First-principles data

Within DFT-PBEsol, Cs4CdIn2Cl12 [R-3m] is found to have a formation energy of -1.60 eV/atom.
Within optB88-vdW, rhombohedral Sc2S2Se [R-3m, #166] (remark: doubtful: it includes the strain energy of another functional's geometry) is found to have a formation energy of -1.99 eV/atom.
Within r2SCAN+D3(BJ), monoclinic CsCdInP2 [C2/m, #12] (remark: doubtful: it includes the strain energy of another functional's geometry) is found to have a formation energy of -0.38 eV/atom.
Within AM05, trigonal Fe5Ge [P-3m1, #164] (remark: doubtful: it includes the strain energy of another functional's geometry) is found to have a formation energy of -0.09 eV/atom.
rhombohedral ordered Zr1.5Ti1.5Ir [R32, #155] was studied in MACE-MPA-0 (machine-learned potential), where its formation energy equals -0.42 eV/atom.
Within DFT-PBEsol, monoclinic Mn2Au4Zn3 [C2/m, #12] is found to have a formation energy of -0.08 eV/atom.
rhombohedral HgZn4SSe4 [R3m, #160] was studied in DFT-HSE06, where its formation energy equals -0.74 eV/atom.
AuGaTe2 [I-42d] was studied in AM05, where its formation energy equals -0.20 eV/atom.
Within MS-B86bl, Ba4Ni [Pm-3m] is found to have a formation energy of 0.07 eV/atom.
Within DFT-PBEsol, rhombohedral SrCu3 [R-3m, #166] is found to have a formation energy of -0.04 eV/atom.
Within MACE-MPA-0 (machine-learned potential), monoclinic IrGa2 [C2/m, #12] is found to have a formation energy of -0.41 eV/atom.
orthorhombic Ba6Zn2GaIn3 [Immm, #71] was studied in DFT-PBEsol, where its formation energy equals -0.31 eV/atom.
tetragonal VRu2Ga [P4_2/mmc, #131] was studied in MS0, where its formation energy equals -0.56 eV/atom.
cubic Zn3CuSe4 [P-43m, #215] was studied in mBEEF, where its formation energy equals -0.54 eV/atom.
Within DFT-PBEsol, MgTl2CdF6 [P4/mmm] is found to have a formation energy of -2.35 eV/atom.
Within DFT-r2SCAN, tetragonal VMo5Ge2 [P-4m2, #115] is found to have a formation energy of -0.23 eV/atom.
Within DFT-PBEsol, monoclinic NaSnF2I [P2_1/m, #11] is found to have a formation energy of -1.97 eV/atom.
tetragonal Co2NiAl3 [P4/mmm, #123] was studied in rSCAN (remark: doubtful: it includes the strain energy of another functional's geometry), where its formation energy equals -0.59 eV/atom.
orthorhombic PdAu2 [Cmcm, #63] was studied in RPA@r2SCAN, where its formation energy equals -0.09 eV/atom.
Within rev-vdW-DF2, orthorhombic WTaRe2Te8 [Imm2, #44] is found to have a formation energy of 0.00 eV/atom.
tetragonal Hf3Ti3Ni4Zn2 [I4/mmm, #139] (I4/mmm ordering, 78% unlike pairs) was studied in DFT-PBEsol, where its formation energy equals -0.31 eV/atom.
trigonal Mg4Pb [P-3m1, #164] was studied in MACE-MPA-0 (machine-learned potential), where its formation energy equals 0.02 eV/atom.
Ba2Cu2AsSbF2 [P4mm] was studied in DFT-HSE06 (remark: doubtful: it includes the strain energy of another functional's geometry), where its formation energy equals -1.84 eV/atom.
Within GAM, rhombohedral Hg4CdSe2Te3 [R3m, #160] is found to have a formation energy of -0.13 eV/atom.